Compound & Case & Method & Remark & Result \\
\hline
Pnnm Zr2Se(010) on Pm-3n Cr3Si(111) & - & r2SCAN+rVV10 & - & W_sep 3.80 J/m2; d_min (film–substrate) 2.42 Å; contact potential difference -0.44 eV \\
monoclinic La2Si2O7(011)/tetragonal CaMoO4(001) heterojunction & - & r2SCAN+rVV10 with HSE06 band edges & - & valence band offset of La2Si2O7 with respect to CaMoO4 1.62 eV; conduction band offset of La2Si2O7 with respect to CaMoO4 3.75 eV \\
SiC(110) (F-43m)/cubic GaP(110) heterojunction & - & r2SCAN+rVV10 with HSE06 band edges & - & valence band offset of SiC with respect to GaP -0.91 eV; conduction band offset of SiC with respect to GaP -0.90 eV \\
cubic LiZn(111) on an A15 Nb3Au(111) substrate & - & r2SCAN+rVV10 & - & W_sep 2.80 J/m2; d_min (film–substrate) 2.63 Å; contact potential difference -1.01 eV \\
interface of SrZr0.25Hf0.75O3 with BiSc0.75In0.25O3 grown on SrZr0.25Hf0.75O3(001) & - & a dielectric-dependent hybrid with spin–orbit coupling & - & valence band offset of SrZr0.25Hf0.75O3 with respect to BiSc0.75In0.25O3 -1.170 eV; calculated bandgap of SrZr0.25Hf0.75O3 6.275 eV; calculated bandgap of BiSc0.75In0.25O3 3.457 eV \\
cubic GaP(100) on an orthorhombic BaCO3(101) substrate & - & r2SCAN+rVV10 & - & W_sep 0.72 J/m2; d_min (film–substrate) 1.99 Å; interfacial dipole 2.25 eV \\
orthorhombic GeS(100)/hexagonal Al5C3N(0001) heterojunction & - & r2SCAN+rVV10 with HSE06 band edges & - & valence band offset of GeS with respect to Al5C3N -0.16 eV; conduction band offset of GeS with respect to Al5C3N -0.77 eV \\
orthorhombic V2B3(010) on a cubic YPt3(100) substrate & - & r2SCAN+rVV10 & - & W_sep 6.37 J/m2; d_min (film–substrate) 2.47 Å; contact potential difference -0.98 eV \\
interface of PbHfO3 with LaSc0.75Lu0.25O3 grown on KTaO3(001) & - & a dielectric-dependent hybrid with spin–orbit coupling & this method failed a lab check: barrier for electrons & conduction band offset of LaSc0.75Lu0.25O3 with respect to PbHfO3 2.679 eV \\
P63/mmc Zr2N2S(0001) on R-3 CrCl3(0001) & - & r2SCAN+rVV10 & - & W_sep 0.34 J/m2; d_min (film–substrate) 3.47 Å; interfacial dipole 0.38 eV \\
TiCr2 on ZnSe(001) & - & r2SCAN with HSE06 band edges & this method failed its lab check & n-type Schottky barrier height 0.99 eV; p-type Schottky barrier height 1.30 eV \\
Zr2Co/3C-SiC(110) interface & - & r²SCAN & - & γ_int 0.98 J/m2 \\
D8m V5Si3(110) contact to tetragonal InGaP2(100) [zincblende (110)] & - & r2SCAN+rVV10 with HSE06 band edges & this method failed a lab check: a barrier's change between two metals on one substrate & n-type Schottky barrier height 0.65 eV; p-type Schottky barrier height 1.13 eV \\
tetragonal ZrAl3(001) on an orthorhombic PbCl2(100) substrate & - & r2SCAN+rVV10 & - & d_min (film–substrate) 2.45 Å; interfacial dipole -1.67 eV \\
hydrogen on an interstitial interface site of a MoSi2(001) film on Si(110) & 1.59×10¹⁴/cm² & HSE & an idealized interface; the same calculation in r2SCAN failed its lab check & Schottky barrier height for electrons 0.66 eV; p-type SBH 0.49 eV \\
I-4 Cu2ZnGeTe4(001) on P4/nmm BaHfN2(001) & - & r2SCAN+rVV10 with HSE06 band edges & - & valence band offset of Cu2ZnGeTe4 with respect to BaHfN2 0.42 eV; conduction band offset of Cu2ZnGeTe4 with respect to BaHfN2 -1.34 eV \\
tetragonal Ga2AsP(112) [zincblende (110)]/tetragonal ZnGeAs2(110) heterojunction, coincidence cell 2 & - & r2SCAN+rVV10 with HSE06 band edges & not checked against measurements & valence band offset of Ga2AsP with respect to ZnGeAs2 -0.29 eV; conduction band offset of Ga2AsP with respect to ZnGeAs2 0.45 eV \\
crystalline OsW on an a-Al2O3 substrate, with 2 O/nm² at the interface & - & r²SCAN & a learned potential made the glass; this method failed its lab check & metal gate effective work function 4.842 eV \\
TiO2(110) (P4_2/mnm) on a rhombohedral CuInO2(01-12) substrate & - & r2SCAN+rVV10 & - & d_min (film–substrate) 2.02 Å \\
CoGa3/6H-SiC(0001) interface & - & r²SCAN & - & γ_int 1.76 J/m2 \\
rhombohedral BaSiF6(11-20) on a rhombohedral RbErO2(0001) substrate & - & r2SCAN+rVV10 & - & W_sep 0.21 J/m2; d_min (film–substrate) 2.94 Å; interfacial dipole -0.04 eV \\
Cd/InGaP2(110) interface & - & r2SCAN with HSE06 band edges & this method failed a lab check: a barrier's change between two contacts on one III–V crystal; this method failed a lab check: a barrier's change between two nitrides or other such compounds on Si or Ge & n-type Schottky barrier height 1.01 eV; p-type Schottky barrier height 0.72 eV \\
trigonal Sb2Te(0001) on a cubic ErSb(100) substrate & - & r2SCAN+rVV10 & - & W_sep 0.50 J/m2; d_min (film–substrate) 3.21 Å; contact potential difference 0.06 eV \\
R-3m Sb(0001) on Pna21 CdP2(100) & - & r2SCAN+rVV10 & this method failed a lab check: work of separation & W_sep 0.48 J/m2 \\
orthorhombic BaCu2S2(101)/cubic Ge(111) heterojunction & - & r2SCAN+rVV10 with HSE06 band edges & - & valence band offset of BaCu2S2 with respect to Ge -1.02 eV; conduction band offset of BaCu2S2 with respect to Ge 0.34 eV \\
polar orthorhombic ZrO2(210) on a tetragonal Mo2N(101) substrate, which rearranged & - & r2SCAN+rVV10 & this method missed its lab check & out-of-plane electronic dielectric constant of the film 5.01 \\
cubic HfB12(100) contact to tetragonal Ba2OTe(001) & - & r2SCAN+rVV10 with HSE06 band edges & this method failed a lab check: a barrier's change between two metals on one substrate & n-type Schottky barrier height 0.63 eV; p-type Schottky barrier height 1.78 eV \\
cubic Ti2C(100) on a L12-ordered CuAu3(100) substrate & - & r2SCAN+rVV10 & - & W_sep 3.33 J/m2; d_min (film–substrate) 1.93 Å; contact potential difference -1.20 eV \\
Pt(110)/ZrS3 monolayer & - & r2SCAN+rVV10 with HSE06 band edges & the sheet didn't stay whole; this method failed a lab check: a barrier's change between two contacts, against spectra & n-type Schottky barrier height 0.38 eV; p-type Schottky barrier height 1.644 eV \\
interface of BaSnO3 with PbHf0.25Sn0.75O3 grown on PrScO3(001) & - & a dielectric-dependent hybrid with spin–orbit coupling & this method failed a lab check: barrier for electrons & conduction band offset of PbHf0.25Sn0.75O3 with respect to BaSnO3 0.978 eV \\
Fd-3m Si(110) on Pmc21 InGaN2(100) [wurtzite (11-20)] & - & r2SCAN+rVV10 & - & W_sep 2.47 J/m2; d_min (film–substrate) 1.74 Å; interfacial dipole 0.98 eV \\
P63/mmc Ti3Al(10-10) on P21212 As2SO6(001) & - & r2SCAN+rVV10 & - & d_min (film–substrate) 1.92 Å; interfacial dipole -2.00 eV \\